Computed values

Compound & Space group & Case & Functional & Remark & Result \\
\hline
amorphous HfO$_2$ with 6.7 OH/nm² & - & reaction O-H* + HfCpCl3 → O-HfCl3* + CpH (HfCpCl3 = trichloro(cyclopentadienyl)hafnium) at a full inhibitor layer of (dimethylamino)trimethylsilane (bound by SiMe3(NMe2) + H* → SiC3H9* + C2H7N; 2.5 per nm²), 1.19 nm² of surface per supercell & ωB97M-V//r2SCAN+rVV10 & not checked against measurements; one patch of a glass that a learned potential made & apparent barrier (transition state vs. separated reactants) 0.83 eV; activation energy from the adsorbed state 1.71 eV; transition-state energy difference between the inhibited and uninhibited surfaces (inhibited − uninhibited, each at its best site) 1.97 eV; adsorbed-product state energy with respect to the isolated reactants -0.43 eV; reaction energy from the separated reactants to the separated products -0.37 eV \\
amorphous Ga-Zn-O with Ga:Zn = 1:2 & - & O atom (bonded to 1 Ga and 3 Zn; 2.85 Å from the defect) at an O vacancy holding one H (charge +1; as H on metal; the missing O was bonded to 2 Ga and 1 Zn; nearest metals Ga at 1.8 Å, Zn at 1.9 Å, Zn at 2.5 Å, Ga at 3.2 Å and Zn at 3.6 Å) & HSE06 on r2SCAN geometries & such values missed their lab check; a learned potential made the glass; includes a lasting rearrangement of the glass & nuclear quadrupole coupling constant C_Q of ¹⁷O 1.73 MHz \\
a-Si$_3$N$_4$ with an areal density of 4.3 per nm² for NH$_2$ and 4.3 per nm² for NH & - & reaction N-H* + Ru(cymene)(chd) → N-Ru(cymene)(chd·H)* (Ru(cymene)(chd) = (1,3-cyclohexadiene)(p-cymene)ruthenium) at a full inhibitor layer of acetic acid (bound by AcOH + NH2* → C2H3O2* + NH3; 4.3 per nm²), less one molecule per cell,, 10 Pa gas pressure, 1.16 nm² cell & transition-state theory on r2SCAN+rVV10 & not checked against measurements; a spectator ligand has slipped on or left its metal; an unconfirmed saddle; its edge-sharing tetrahedra may be unusually reactive; one patch of a glass that a learned potential made; the slab has a lower form; with estimated vibrations & Arrhenius E$_a$ of the reaction from the adsorbed state at 250 °C 2.21 eV; log10(ν / s⁻¹) of the reaction out of the adsorbed state at 250 °C 14.2; log10 of the first-order rate constant for reaction of the adsorbed species, in s⁻¹, at 250 °C -7.0; lg(k$_{rev}$/s⁻¹), T = 250 °C 4.8; base-10 logarithm of the per-site forward rate in s⁻¹ at 250 °C, assuming no reverse reaction -12.6 \\
the fourth transition state in the aqueous cleavage of the Ge-O bond of GeF3-OSiH3 (a cluster model of SiGe's oxide) by H2O2 (keeping its O-O bond) & - & 3 further explicit waters, etchant at 1 mol/L, associative path; at this point: Ge-O breaks & B3LYP-D4/C-PCM & - & length of the Ge–O bond to the leaving group 3.346 Å; magnitude of the unstable-mode frequency 42 cm^-1 \\
gas-phase dissociation MoEt⁻ → Mo + C2H5⁻ & - & - & ωB97M-V//ωB97X-D3(BJ) & not checked against measurements & dissociation energy (T = 0 K) 2.65 eV \\
single Kr atom on free-standing nanoporous graphene (one hexagon of six C atoms removed, 6 pore-edge atoms substituted by O) & - & at the maximum of the minimum-energy path through the sheet & r2SCAN+rVV10 & within the noise & imaginary frequency ν$_i$ of the reaction-coordinate mode (fixed membrane) 52 cm^-1 \\
Nb & Im-3m & Rh on Nb's site & r2SCAN + defect scattering theory & - & Δρ$_0$/c in the dilute limit 1.94 μΩ cm per at.% \\
the gas-phase reaction Sb(CF3)3 → Sb(CF3)2 + CF3 & - & - & PBE0-D3(BJ) & - & Sb-C internuclear distance to the outgoing ligand in the undissociated reactant 2.224 Å; total WMBO to the leaving ligand 0.84; relaxed bond force constant k$_{relaxed}$ for the bond that dissociates 182 N/m; net Bader charge on the leaving group in the reactant -0.39 e; electronic dissociation energy to unrelaxed fragments 234 kJ mol⁻¹ \\
hydrogen-free a-SiOC containing 9 at.% carbon (Si$_{42}$C$_{10}$O$_{64}$ cell) & - & reaction Si-O + NH3 → Si-NH2 + H-O of one molecule with one Si-O bond, one scissile bond of 1.67 Å selected for a low-lying transition state, with 4 O around the target Si and 2 Si around the leaving O, whose other bond is at 158° to it & r2SCAN+rVV10 & this method missed its lab check on reaction energies; the glass is a bond-switching model & Gibbs free energy of reaction at 25 °C with each gas at 1 bar -0.21 eV; Gibbs free energy of reaction at 400 °C with each gas at 1 bar 0.39 eV; Gibbs free energy of reaction at 900 °C with each gas at 1 bar 1.16 eV \\
Si(110) surface with all other surface sites capped by H & - & reaction GeCl2(g) → GeCl2* (addition to dangling bonds; the Ge atom bridges the two sites) at two bonded surface atoms (bare Si and bare Si), slab model with a 1.25 nm² lateral cell & rev-vdW-DF2//r2SCAN+rVV10 & not checked against measurements & product energy referenced to the separated reactants -1.13 eV \\
gas-phase dissociative ionization e⁻ + AlBr3(SMe2) → AlBr2(SMe2) + Br⁺ + 2 e⁻ & - & - & r2SCAN-D4//ωB97X-D3(BJ) & not checked against measurements & minimum energy thermochemically required for the reaction at 0 K 16.22 eV \\
(Y, W) co-doped monoclinic Hf$_{0.5}$Zr$_{0.5}$O$_2$ (P21/c) with 12.5% Y and 6.25% W on the cation sites & - & zero external stress, random alloy modelled by one Hf$_{13}$Zr$_{13}$Y$_4$W$_2$O$_{64}$ SQS & r2SCAN+rVV10 & not checked against measurements & shortest pseudocubic lattice parameter 5.136 Å; middle pseudocubic lattice parameter 5.231 Å; longest pseudocubic lattice constant 5.280 Å \\
FE BaTiO$_3$ (tetragonal, P4mm, (001) orientation) between the Ni-terminated faces of two NiAl(001) electrodes shorted together & - & t$_{FE}$ = 17 cation layers, TiO$_2$-terminated, NiAl (CsCl type) strained to the FE lattice, sharp interfaces, single domain, layer index starting at the interface at the tail of P & r2SCAN+rVV10 & not checked against measurements & cation ⟨q$_{Bader}$⟩ in cation layer 1 2.15 e; cation ⟨q$_{Bader}$⟩ in cation layer 2 1.57 e; cation ⟨q$_{Bader}$⟩ in cation layer 3 2.29 e; cation ⟨q$_{Bader}$⟩ in cation layer 4 1.56 e; cation ⟨q$_{Bader}$⟩ in cation layer 5 2.29 e; cation ⟨q$_{Bader}$⟩ in cation layer 6 1.56 e \\
CsCl-type IrAl(110)/7.9 O atoms per nm²/CsCl-type IrAl(110) junction & - & bottom layer named first, in-plane close-packed directions parallel & r2SCAN + Landauer transport & this method missed its lab check on sharp joins of pure metals; an idealized interface; a lower structure may exist & Sharvin-corrected specific resistance 11.1 fΩ m²; mean reflection coefficient for electrons 77.3 %; area-normalized Landauer conductance 0.06988 ×10¹⁵ S/m² \\
gas-phase dissociative ionization e⁻ + SnMe3(NHtBu) → SnMe2(NHtBu)⁺ + CH3 + 2 e⁻ & - & - & ωB97M-V//ωB97X-D3(BJ) & not checked against measurements & minimum energy thermochemically required for the reaction at 0 K 8.84 eV \\
solid Mo(iPr-amd)(C5Me5)(NtBu) & - & molecular crystal, space group P212121, 4 formula units per primitive cell & r2SCAN+rVV10//rev-vdW-DF2 & the same calculation in rev-vdW-DF2 missed its lab check on differences between like compounds & electronic sublimation energy (no vibrational corrections) 135.0 kJ mol⁻¹; heat of sublimation at 298 K (approximated as static energy − 2RT) 130.1 kJ mol⁻¹ \\
amorphous mixed oxide of indium, gallium and zinc in the atomic proportions 5:1:6 & - & O atom (bonded to 2 In, 1 Ga and 1 Zn; 3.19 Å from the defect) at interstitial H (charge -1; as H on metal; nearest metals In at 1.9 Å, In at 2.0 Å, In at 2.2 Å, Zn at 2.9 Å and In at 3.5 Å) & LAK on r2SCAN geometries & such values missed their lab check; a learned potential made the glass; usually not the lowest form at this charge; includes a lasting rearrangement of the glass & nuclear quadrupole coupling constant C_Q of ¹⁷O -2.38 MHz \\
charge-compensated Ca-doped tetragonal Hf$_{0.5}$Zr$_{0.5}$O$_2$ (P42/nmc) with Ca on 9.38% of cation sites and vacancies on 4.69% of O sites & - & zero external stress, random alloy modelled by one Zr$_{15}$Hf$_{14}$Ca$_3$O$_{61}$ SQS & HSE06 on r2SCAN+rVV10 geometries & not checked against measurements; a more distorted form of the stress-free polar phase is lower; the tetragonal cell is distorted, and is tetragonal only on average; nearer to cubic than to tetragonal & highest occupied state relative to that of the ferroelectric Pca2_1 phase (anion alignment) -0.13 eV; E$_{CBM}$ − E$_{CBM}$(polar Pca21 phase), aligned at the anions 0.01 eV \\
single gas-phase pair of neutral Cu and Rb atoms & - & lowest-energy state found, with respect to the isolated atoms & scalar-relativistic r2SCAN & not checked against measurements & interatomic potential energy U(r) at r = 0.25 Å 10884.3 eV; interatomic potential energy U(r) at r = 0.3 Å 7110.1 eV; interatomic potential energy U(r) at r = 0.35 Å 4715.1 eV; interatomic potential energy U(r) at r = 0.4 Å 3278.0 eV; interatomic potential energy U(r) at r = 0.45 Å 2354.5 eV; interatomic potential energy U(r) at r = 0.5 Å 1715.0 eV \\
surface reaction MoO$_2$F$_2$_ads → MoOF$_2$_ads + O_ads on single-crystal Mo(321) & - & - & optB88-vdW//rev-vdW-DF2 & the same calculation in rev-vdW-DF2 missed its lab check; it probably has a faster way to split & energy barrier for the surface reaction from the adsorbed initial state 0.37 eV; TS energy vs. gas-phase reactant -4.79 eV \\
aqueous cleavage of the Si-H bond of Si-H on the dimer of a nine-atom cage cut from Si(100) and capped with H (a cluster model of silicon) by F⁻ & - & 1 M etchant, 3 more waters treated explicitly, associative channel & ωB97M-V/SMD//B3LYP-D4 & this method missed its lab check; B3LYP-D4 and ωB97M-V disagree, so the saddle may be misplaced; a lower path may exist & gas-phase electronic component of the free-energy barrier at 25 °C 16.8 kJ mol⁻¹; implicit solvation contribution to the free energy barrier at 25 °C 65.8 kJ mol⁻¹; ZPE correction to the activation free energy at 25 °C -1.4 kJ mol⁻¹; ΔH$_{therm}$ contribution to ΔG‡(25 °C) -6.5 kJ mol⁻¹; −TΔS contribution to ΔG‡ at 25 °C 71.8 kJ mol⁻¹ \\
a single Cu adatom on Ta(110) under 1.5% of biaxial tension & - & - & r2SCAN+rVV10 & not checked against measurements & lowest hopping diffusion barrier 0.331 eV \\
O at the Cu(111)/Ta-terminated rock-salt TaN(111) coincidence interface & - & one solute per 0.72 nm² of interface, lattice-matched at 13:9 surface cells with a 13.9° twist, mismatch strain of -2.3% and -2.3% taken up by TaN & DFT (r2SCAN) & this method missed its lab check; an idealized interface, with no sites tried inside the TaN; the partner has distorted; the conductor would break within itself first & change in Griffith work of interfacial separation per solute atom (Rice-Wang, negative if embrittling), solute on the TaN fracture surface -2.75 eV; change in interfacial work of separation ΔW$_{sep}$ per area, solute on the TaN side after fracture -0.61 J/m2 \\
single gas-phase pair of neutral K and Ge atoms & - & best candidate found for the electronic ground state & scalar-relativistic r2SCAN & - & highest occupied molecular orbital energy at a separation of 0.2 Å -4.91 eV; highest occupied molecular orbital energy at a separation of 0.25 Å -4.37 eV; highest occupied molecular orbital energy at a separation of 0.3 Å -4.11 eV; highest occupied molecular orbital energy at a separation of 0.35 Å -5.10 eV; highest occupied molecular orbital energy at a separation of 0.4 Å -4.86 eV; highest occupied molecular orbital energy at a separation of 0.45 Å -3.36 eV \\
clean (100) surface of TiN & - & reaction MoCp2H2 → MoH2(C5H5)* + C5H5* (MoCp2H2 = bis(cyclopentadienyl)dihydridomolybdenum) at a full inhibitor layer of aniline (bound by aniline → C6H6N* + ½ H2; 4.5 per nm²), 1.78 nm² of surface per supercell & optB88-vdW//r2SCAN+rVV10 & not checked against measurements; from a constrained structure, not a true saddle; the inhibitors move aside, over an unknown barrier & apparent barrier (transition state vs. separated reactants) 3.80 eV; transition-state energy difference between the inhibited and uninhibited surfaces (inhibited − uninhibited, each at its best site) 5.75 eV \\
hexagonal wurtzite GaN with 4.17% anion-site P doping & - & no applied stress or strain, Ga$_{48}$P$_2$N$_{46}$ cell, mono-domain & r2SCAN+rVV10 & this method missed its lab check & piezoelectric coefficient d$_{33}$ 2.6 pm/V; piezoelectric coefficient d$_{31}$ -1.3 pm/V; piezoelectric coefficient d$_{15}$ -3.0 pm/V; effective d33,f of a film clamped by its substrate, along c 1.95 pm/V \\
Al$_2$O$_3$/In$_{0.5}$Ga$_{0.5}$As(001) stack (cation-terminated substrate) & - & Ga atom (bonded to 3 As at 2.38 to 2.45 Å; 3.1 Å from the defect's centre; 3.1 Å into the In0.5Ga0.5As from the interface) at an As vacancy (charge +1; 4.8 Å into the In0.5Ga0.5As from the interface) in a stack & PBEsol ΔSCF on HSE06 geometries & atoms' shifts narrowly missed their lab check; one small model of the interface; the alloy is an ordered stand-in & Ga 2p CLS vs. the mean BE in the defect-free In$_{0.5}$Ga$_{0.5}$As interior 0.47 eV; ΔE$_{init}$(Ga 2p) relative to the mean binding energy inside defect-free In$_{0.5}$Ga$_{0.5}$As 0.53 eV; final-state contribution to the Ga 2p binding-energy shift relative to the mean line inside defect-free In$_{0.5}$Ga$_{0.5}$As -0.06 eV \\
protonolysis reaction TiBr$_4$(g) + N$_2$H$_4$(g) → Ti(NH$_2$NH)Br$_3$(g) + HBr(g) & - & - & ωB97X-D3(BJ) & - & ΔS$_r$(T = 298 K, P = 1 bar) -0.4 J/(mol K); ΣZPE(products) − ΣZPE(reactants) -12.7 kJ mol⁻¹ \\
In$_2$O$_3$ in the amorphous state & - & In atom (bonded to 6 O; 2.53 Å from the defect) at an O vacancy holding two H (charge +2; as one H on metal and a hydroxyl; the missing O was bonded to 4 In; nearest metals In at 2.0 Å, In at 2.1 Å, In at 2.7 Å, In at 2.8 Å and In at 3.8 Å) & DFT (r2SCAN) & such values missed their lab check, which had only other elements; a learned potential made the glass & indium-115 quadrupolar coupling C_Q 210 MHz; electric field gradient asymmetry parameter 0.78 \\
the gas-phase reaction ZrPhCl3 → ZrCl3 + Ph & - & - & r2SCAN-D4//PBE0-D3(BJ) & not checked against measurements & DH_298 (bond dissociation enthalpy) 314.9 kJ mol⁻¹ \\
layer of Me-amd* on Ru(10-15) & - & 1.69 nm² cell, Me-amd: N,N'-dimethylacetamidinate & rev-vdW-DF2 & not checked against measurements & Ē_f per adsorbate (θ = 0.6 nm⁻², zero of energy: CH$_4$(g), NH$_3$(g), H$_2$(g)) 1.91 eV; Ē_f per adsorbate (θ = 1.2 nm⁻², zero of energy: CH$_4$(g), NH$_3$(g), H$_2$(g)) 2.13 eV; Ē_f per adsorbate (θ = 1.8 nm⁻², zero of energy: CH$_4$(g), NH$_3$(g), H$_2$(g)) 2.23 eV; Ē_f per adsorbate (θ = 2.4 nm⁻², zero of energy: CH$_4$(g), NH$_3$(g), H$_2$(g)) 2.32 eV; Ē_f per adsorbate (θ = 3.0 nm⁻², zero of energy: CH$_4$(g), NH$_3$(g), H$_2$(g)) 2.47 eV; Ē_f per adsorbate (θ = 3.5 nm⁻², zero of energy: CH$_4$(g), NH$_3$(g), H$_2$(g)) 2.69 eV \\
amorphous mixed oxide of indium, gallium and zinc in the atomic proportions 1:3:6 & - & O atom (bonded to 2 In and 1 Zn; to 1 In, 1 Ga and 2 Zn without the defect; 2.03 Å from the defect) at an O vacancy (charge +2; the missing O was bonded to 2 In, 1 Ga and 1 Zn; nearest metals In at 2.0 Å, Zn at 2.2 Å, Ga at 2.3 Å, In at 2.7 Å and Zn at 3.3 Å) & DFT (r2SCAN) & such values missed their lab check; a learned potential made the glass; includes a lasting rearrangement of the glass & nuclear quadrupole coupling constant C_Q of ¹⁷O 5.26 MHz; electric field gradient asymmetry parameter 0.64 \\